[LDA] AuHfZn in P-6m2: atomic volume = 16.5 Å3/atom
[HISS] Ag2SSnTe3Zn in Cm: computed minimum direct energy gap = 0.861 eV, directional harmonic mean hole mass ⟨1/mh*⟩⁻¹ = 0.265 mₑ